Calculated properties

1. Sr2HfSnO6 (P4/m, No. 83), under biaxial strain of +2% in the (001) plane: PBEsol strain perpendicular to the (001) plane -1.071 %
2. Sr2MgWO6 (I4/m), -1% biaxial strain in the (001) plane: PBE strain perpendicular to the (001) plane 0.814 %
3. Ti5Se4 (I4/m, No. 87), under biaxial strain of +0.75% in the (001) plane: r2SCAN strain perpendicular to the (001) plane -0.439 %
4. YCd4PO4 (P4/mmm, No. 123), under biaxial strain of +2.4% in the (001) plane: PBE strain perpendicular to the (001) plane -1.530 %